Computed values

the study of a defect in DD-RSH-CAM (with r2SCAN's lattice and size correction) run on BiY3O6 (R-3), Sr dopant on an Y site finished: donor level below the CBM (DD-RSH-CAM) = 3.13 eV, defect acceptor level above the VBM (DD-RSH-CAM) = 1.53 eV, deepest defect level from the nearest band edge (DD-RSH-CAM) = 1.53 eV